DFT results

transition-state theory on optB88-vdW//r2SCAN+rVV10 predicts that the reaction [C5H7O2]* + Ru(tmm)(CO)3 → [C5H7O2]Ru(tmm)(CO)2* + CO (Ru(tmm)(CO)3 = tricarbonyl(trimethylenemethane)ruthenium) at a full inhibitor layer of acetylacetone (enol) (bound by Hacac + OH* → C5H7O2* + H2O; 2.0 per nm²), less one molecule per cell, on amorphous TiO2 with 4.1 OH per nm² (1.46 nm² cell, gas at 10 Pa) (remark: not checked against measurements; an unconfirmed saddle; one patch of a glass that a learned potential made; with estimated vibrations) has a log10(k/s⁻¹) from the adsorbed state at 250 °C of -6.2.